amorphous form of InGaZnO4, metal with a share of the trapped electrons at an O vacancy (charge 0) by r2SCAN ΔSCF (remark: not checked against measurements; a learned potential made the glass; some sites may ionize in a larger cell; some sites include a lasting rearrangement of the glass) => In 3d ⟨ΔEb⟩ over 50 In sites (zero at the mean In binding energy of the film without defects) -0.34 eV, lower end of the range of In 3d binding-energy shifts ΔEb at 50 In sites (zero at the In mean of the film without defects) -0.92 eV, XPS binding-energy shift of In 3d from the indium average in the defect-free film (highest value among 50 sites where the probed atom is In) 0.17 eV, 1-sigma scatter of the In 3d core-electron binding energy shift (ΔCEBE) across 50 sites where the atom concerned is indium 0.26 eV, ΔEB(In 3d) relative to the In average in the defect-free film (mean of the 12 sites coordinated to 3 O) -0.23 eV, ΔEB(In 3d) relative to the In average in the defect-free film (mean of the 29 sites coordinated to 4 O) -0.38 eV